Computed values

crystal & space group & system & method & remark & result \\
\hline
amorphous SiO$_2$ with an OH coverage of 4.1 nm⁻² & - & etch step (*O)2SiF2 + HF(g) + HF(g) → (*O)SiF3 + *OH + HF(g) (HF breaking the Si-O back bond, with a second HF as the proton's relay), initial first coordination shell of one Si: F at 1.58, 1.58 Å and O at 1.59, 1.61 Å, in-plane cell area 1.45 nm² & transition-state theory on ωB97M-V//r2SCAN+rVV10 & r2SCAN+rVV10 missed its lab check on barriers; one patch of a glass that a learned potential made; one site of one small amorphous model; the reference surface relaxed to a lower form; the surface is metastable, as it has a lower form & log10(k/s⁻¹) from the adsorbed state at 25 °C -2.8; log10(k/s⁻¹) from the adsorbed state at 250 °C 3.1; log10(k/s⁻¹) from the adsorbed state at 600 °C 6.2 \\
amorphous In-Zn oxide (In:Zn = 1:1) & - & H atom (neighbours Zn at 1.59 Å (which has 3 O), Zn at 1.78 Å (3 O); nearest O at 2.58 and 2.63 Å) at an O vacancy holding one H (charge -1; as H on metal; the missing O was bonded to 2 In and 1 Zn; nearest metals In at 1.6 Å, In at 1.8 Å, Zn at 2.3 Å, In at 3.2 Å and In at 3.3 Å) & LAK on r2SCAN geometries & such values missed their lab check, which had only other elements; a learned potential made the glass; the structure isn't a minimum in HSE06; it may ionize in a larger cell; metals trap two of the electrons, and in HSE06 such forms are almost never as stable as charge +1 & ²H NMR quadrupolar coupling parameter C_Q 0.055 MHz; electric field gradient asymmetry parameter 0.59 \\
amorphous In-Ga-Zn-O (In:Ga:Zn = 3:1:2) & - & In atom (bonded to 6 O; 3.98 Å from the defect) at interstitial H (charge -1; as a hydroxyl; nearest metals Ga at 2.4 Å, In at 2.6 Å, Zn at 2.7 Å, In at 2.7 Å and In at 2.9 Å) & LAK on r2SCAN geometries & such values missed their lab check, which had only other elements; a learned potential made the glass; metals trap two of the electrons, and in HSE06 such forms are almost never as stable as charge +1; includes a lasting rearrangement of the glass & quadrupole coupling constant C_Q of ¹¹⁵In -138 MHz \\
rutile germania & - & - & HSE06 (partly with r2SCAN force constants) + 3- and 4-phonon and isotope scattering & not checked against measurements & mean inverse phonon lifetime at 1.5 THz and 300 K 12 ns⁻¹; mean inverse phonon lifetime at 2 THz and 300 K 23 ns⁻¹; mean inverse phonon lifetime at 3 THz and 300 K 48 ns⁻¹; mean inverse phonon lifetime at 4 THz and 300 K 82 ns⁻¹; mean inverse phonon lifetime at 6 THz and 300 K 220 ns⁻¹; mean inverse phonon lifetime at 8 THz and 300 K 270 ns⁻¹ \\
iridium & #225 & isolated 3.11 nm thick (111) slab, 14 monolayers, 300 K, transport along [10$\bar{1}$] & RPBE on rescaled r2SCAN geometries & not checked against measurements & width-normalised Sharvin conductance G$_{Sh}$/W 69.8 G₀/nm; ballistic conductance per unit cross-sectional area 1.72 ×10¹⁵ S/m²; ballistic conductance per area normalized to the bulk value 0.863; ratio of electrical conductivity to that of the bulk for a common constant relaxation time 0.732 \\
niobium disilicide & #180 & - & RPBE on rescaled r2SCAN geometries & not checked against measurements & bulk Sharvin conductance per unit area in the [1$\bar{2}$10] direction at 300 K 0.354 ×10¹⁵ S/m² \\
clean tungsten (110) surface & - & reaction HfCp(NMe2)3 → Hf(C5H5)(NMe2)2* + NMe2* (HfCp(NMe2)3 = (cyclopentadienyl)tris(dimethylamido)hafnium) at a full inhibitor layer of acetylacetone (enol) (bound by Hacac → C5H7O2* + ½ H2; 2.7 per nm²), 1.48 nm² supercell & rev-vdW-DF2//r2SCAN+rVV10 & not checked against measurements; from a constrained structure, not a true saddle & apparent activation energy relative to the separated reactants 5.53 eV; barrier height measured from the adsorbed state 6.22 eV; TS energy on the inhibited surface relative to that on the uninhibited surface, each at its best site 7.91 eV \\
3C-silicon carbide & #216 & iron substitutional on carbon & HSE06 & this method missed its lab check on levels & zero-phonon line for hole capture in charge state +1 1.16 eV; structural relaxation energy after a defect of charge +1 captures a hole 0.51 eV; average vibrational quantum for hole capture by a center of charge +1 64 meV; lower bound to the Huang-Rhys S factor for hole capture at a centre in charge state +1 7.9; classical barrier height E$_b$ for nonradiative h⁺ capture at q = +1 0.21 eV; peak emission energy E$_{em}$ for hole capture at charge +1 (if radiative) 0.65 eV \\
an isolated pair of neutral Co and Rb atoms & - & lowest electronic state found, spin-unrestricted & scalar-relativistic r2SCAN & - & excess of α over β electrons at an interatomic distance of 1.3 Å 0.00; excess of α over β electrons at an interatomic distance of 1.4 Å 0.00; excess of α over β electrons at an interatomic distance of 1.5 Å 0.00; excess of α over β electrons at an interatomic distance of 1.6 Å 0.00; excess of α over β electrons at an interatomic distance of 1.8 Å 2; excess of α over β electrons at an interatomic distance of 2 Å 2 \\
gas-phase reaction Ca(OEt)2 → CaH(OEt) + MeCHO & - & - & CCSD(T)//PBE0-D3(BJ) & not checked against measurements; the saddle lies below the separated products & one-step enthalpy of the transition state relative to the reactants at 298 K 148.6 kJ/mol \\
amorphous Si$_3$N$_4$ film surface with NH$_2$ and NH site densities of 4.3 and 4.3 nm⁻², respectively & - & reaction [C11H19O2]* + Ru(tmm)(CO)3 → [C11H19O2]Ru(tmm)(CO)2* + CO (Ru(tmm)(CO)3 = tricarbonyl(trimethylenemethane)ruthenium) at a full inhibitor layer of 2,2,6,6-tetramethyl-3,5-heptanedione (enol) (bound by Hthd + NH2* → C11H19O2* + NH3; 1.7 per nm²), A = 1.16 nm², P = 10 Pa & transition-state theory on ωB97M-V//r2SCAN+rVV10 & not checked against measurements; an unconfirmed saddle; its edge-sharing tetrahedra may be unusually reactive; one patch of a glass that a learned potential made; the slab has a lower form; with estimated vibrations & Arrhenius activation energy referenced to the adsorbed state at 250 °C 2.39 eV; log10 of the rate constant from the adsorbed state in s⁻¹ at 250 °C -9.6; log10 k$_r$ (reverse reaction, k$_r$ in s⁻¹) at 250 °C 8.0; lg of the reactive collision probability at the surface at 250 °C -22.5 \\
AlH2(EtCp) adsorbed on Al/Ni-terminated NiAl(110) & - & - & RPBE//rev-vdW-DF2 & the same calculation in rev-vdW-DF2 missed its lab check; some starts fell apart, so it may be short-lived & adsorption energy, with more negative values meaning stronger binding -1.24 eV; formation energy relative to Al(s), CH$_4$(g) and H$_2$(g) 7.41 eV \\
amorphous W$_{45}$N$_{30}$O$_{25}$ (a-W$_{45}$N$_{30}$O$_{25}$) & - & quenched from the melt & PBEsol & not fully relaxed; a learned potential made the glass & typical spacing between each oxygen atom and the closest other oxygen atom 2.56 angstrom; typical distance from O to its nearest N neighbor 2.63 angstrom; typical distance from O to its nearest W neighbor 1.95 angstrom; typical spacing between each nitrogen atom and the closest other nitrogen atom 2.73 angstrom; typical distance from N to its nearest W neighbor 1.96 angstrom; typical spacing between each tungsten atom and the closest other tungsten atom 2.69 angstrom \\
amorphous In-Ga-Zn-O (In:Ga:Zn = 1:1:2) & - & O atom (neighbours Zn at 1.85 Å (which has 3 O), Zn at 2.01 Å (4 O), Zn at 2.02 Å (4 O), In at 2.24 Å (6 O)), undefected host, quenched structure no. 1, broadening width 1 eV, energies corrected to reproduce the experimental peak in ZnO & r2SCAN with half a core hole & not checked against measurements; a learned potential made the glass & O K-edge absorption cross section at the 1st of 3 peaks 1.00 Mb; cross section at the 2nd of 3 maxima in the O K-edge NEXAFS 0.85 Mb; σ$_{peak}$ (O K-edge XAS, peak 3 of 3) 0.91 Mb \\
gaseous Ga(PH3)⁻ & - & anion of: (phosphine)gallium & ωB97M-V//ωB97X-D3(BJ) & - & ground-state spin multiplicity (2S + 1) 3 \\
bare α-Al2O3(0001) & - & reaction SiMe3Cl → SiMe3* + Cl* (dissociative adsorption), 1.37 nm² cell & RPBE//r2SCAN+rVV10 & not checked against measurements & precursor-state adsorption energy before reaction (negative = bound) -0.22 eV; energy change on going from the separated reactants to the product -0.22 eV; reaction energy at the most stable site found, from separated reactants to product -0.58 eV \\
monoclinic (P21/c) ZrO2 with Ge on 6.25% of the cation sites & - & clamped to the polar phase's (001) plane at +3% biaxial strain, in its own lowest orientation, one quasi-random Zr30Ge2O64 cell & r2SCAN & not checked against measurements & short lattice constant of the pseudocubic cell 5.097 angstrom; intermediate pseudocubic lattice parameter 5.205 angstrom; maximum pseudocubic lattice parameter 5.478 angstrom \\
CuAu-I ordered InGaAs2 & P-4m2 & vacancy of As next to a vacancy of In, an ordered alloy, in its lowest form at each charge & HSE06 & not checked against measurements & ε(+1/0) − E$_{VBM}$ at ΔV/V = -1.5% (hydrostatic) 0.121 eV; ε(+1/0) − E$_{VBM}$ at ΔV/V = +1.5% (hydrostatic) 0.139 eV; (+1/0) charge transition level above the VBM at -2% biaxial strain in the (001) plane 0.159 eV; (+1/0) charge transition level above the VBM at -1% strain under uniaxial stress along [100] of the tetragonal cell, most favorable defect orientation 0.065 eV; (+1/0) charge transition level above the VBM at +1% strain under uniaxial stress along [100] of the tetragonal cell, most favorable defect orientation 0.054 eV \\
wurtzite-structure GaN containing 16.7 at.% magnesium and 16.7 at.% hafnium relative to total cations & - & unstressed, one Ga$_{32}$Mg$_8$Hf$_8$N$_{48}$ SQS, +P to −P along the lowest unconstrained path located, 48 f.u. switched & r2SCAN+rVV10 & - & V/N$_{cation}$ at the transition state 24.70 Å3; c/a at the transition state 1.596; computed band-gap energy (at the transition state) 2.09 eV \\
arsenic–bismuth neutral-atom pair in isolation & - & unrestricted formalism, lowest electronic state obtained & scalar-relativistic r2SCAN & - & ⟨S²⟩ value at R = 0.8 Å 0.00; ⟨S²⟩ value at R = 0.9 Å 0.00; ⟨S²⟩ value at R = 1 Å 0.00; ⟨S²⟩ value at R = 1.1 Å 0.00; ⟨S²⟩ value at R = 1.2 Å 0.00; ⟨S²⟩ value at R = 1.3 Å 0.00 \\
the reaction cyclo[CH(SiCl2)CHCHCHCH]* → (Cp)* + SiCl2* on Si-terminated CoSi2(111) & - & - & RPBE//rev-vdW-DF2 & not checked against measurements & reaction energy at infinite separation of the adsorbed species -0.17 eV \\
monoclinic HfO2 & P21/c & Br on O's site, on the O site with 3 Hf neighbours at a mean 2.08 Å, net spin 0 μB at charge +1 and 1 μB at charge 0 & HISS & the host also self-traps holes; such values missed their lab check & spectral width of the emission at T = 0 K (h⁺ capture, initial q = 0) 0.54 eV \\
wet-etch step in which HF in water breaks the Ge-O bond of the GeO$_2$ cluster model Ge(OGeH$_3$)(OH)$_2$-OGeH$_3$ & - & 3 additional explicit H₂O, etchant at 1 mol L⁻¹, associative reaction path & B3LYP-D4/C-PCM & this method missed its lab check & ΔG(lower → upper point) at T = 25 °C using the barrier-determining pair from ωB97M-V 43.1 kJ/mol \\
the gas-phase dissociation TaF3(NH2) → TaF3 + NH2 & - & - & ωB97M-V//ωB97X-D3(BJ) & not checked against measurements & energy required to break the bond at T = 0 K 3.66 eV \\